{"compound": "tungsten phosphide WP", "space_group": "#186", "method": "PBE", "density of states within about 0.2 eV of the Fermi level [states/eV per atom]": 0.628, "mean Fermi velocity [10⁵ m/s]": 4.505}
{"compound": "cubic Laves phase V2Zr", "system": "(001) biaxial strain, ε = -2.4%", "method": "r²SCAN", "density of states within about 0.2 eV of the Fermi level [states/eV per atom]": 1.957, "energy relative to the unstrained cell [meV/atom]": 1.353, "mean in-plane stress, positive in tension [GPa]": -1.172}
{"compound": "Mg-Ag compound MgAg3", "space_group": "#221", "system": "in the unit cell of MgPd3", "method": "PBE", "density of states within about 0.2 eV of the Fermi level [states/eV per atom]": 0.271, "mean Fermi velocity [10⁵ m/s]": 12.63, "shear modulus (Hill average) [GPa]": 46.60, "Young's modulus (Hill average) [GPa]": 126.8, "elastic constant C11 [GPa]": 181.2, "elastic constant C12 [GPa]": 136.3}
{"compound": "Ag-Ni-Sn compound Ag5NiSn2", "space_group": "#6", "method": "PBE", "density of states within about 0.2 eV of the Fermi level [states/eV per atom]": 0.369}
{"compound": "B2NP", "space_group": "#164", "method": "r²SCAN", "density of states within about 0.2 eV of the Fermi level [states/eV per atom]": 0.271, "mean Fermi velocity [10⁵ m/s]": 10.32}
{"compound": "RuNi", "space_group": "R-3m", "system": "+2% biaxial strain in the (0001) plane", "method": "optB88-vdW", "density of states within about 0.2 eV of the Fermi level [states/eV per atom]": 1.478, "mean Fermi velocity [10⁵ m/s]": 3.488, "energy relative to the unstrained cell [meV/atom]": 15.60, "mean in-plane stress, positive in tension [GPa]": 9.517}
{"compound": "niobium tungsten telluride NbWTe4", "space_group": "#187", "system": "(0001) biaxial strain, ε = -1%", "method": "rev-vdW-DF2", "density of states within about 0.2 eV of the Fermi level [states/eV per atom]": 0.635, "energy relative to the unstrained cell [meV/atom]": 2.453, "mean in-plane stress, positive in tension [GPa]": -1.366}
{"compound": "BInNP", "space_group": "#156", "method": "SCAN", "density of states within about 0.2 eV of the Fermi level [states/eV per atom]": 0.207}
{"compound": "C2Ge3Pb5", "space_group": "#119", "method": "PBE", "density of states within about 0.2 eV of the Fermi level [states/eV per atom]": 0.191}
{"compound": "yttrium aluminum silicide Y2AlSi2", "space_group": "#71", "system": "(001) biaxial strain, ε = +1.5%", "method": "LDA", "density of states within about 0.2 eV of the Fermi level [states/eV per atom]": 0.496}
{"compound": "ordered AgGaSe1.5Te0.5", "space_group": "#156", "method": "PBE+D3(BJ)", "density of states within about 0.2 eV of the Fermi level [states/eV per atom]": 0.470}
{"compound": "full-Heusler Co2GaMn", "method": "r²SCAN", "density of states within about 0.2 eV of the Fermi level [states/eV per atom]": 0.655, "mean Fermi velocity [10⁵ m/s]": 2.422, "spin polarisation near the Fermi level [%]": 17.64, "largest spin moment on one atom [μB]": 3.030, "expt.": "ordered moment = 3 μB (L21, for Mn)"}
{"compound": "CoAgSi2", "space_group": "Pmn21", "system": "at 1.5 GPa", "method": "PBEsol", "density of states within about 0.2 eV of the Fermi level [states/eV per atom]": 0.395}
{"compound": "ordered Hf0.5Zr0.5N", "space_group": "#187", "method": "optB88-vdW", "density of states within about 0.2 eV of the Fermi level [states/eV per atom]": 0.267}
{"compound": "InAlSb2", "space_group": "P-6m2", "method": "PBEsol", "density of states within about 0.2 eV of the Fermi level [states/eV per atom]": 0.652, "mean Fermi velocity [10⁵ m/s]": 5.799}
{"compound": "C15 CaNi2", "space_group": "#227", "method": "PBE", "density of states within about 0.2 eV of the Fermi level [states/eV per atom]": 0.929}